Simulation summary

crystal & space group & functional & remark & mixing energy relative to MgHgPb$_2$As$_4$ and MgHgGe$_2$As$_4$ in the I$\bar{4}$ structure [meV atom⁻¹] \\
\hline
Mg$_2$Hg$_2$PbGe$_3$As$_8$ & C2, no. 5 & LDA & doubtful: it includes the strain energy of another functional's geometry & 8.712 \\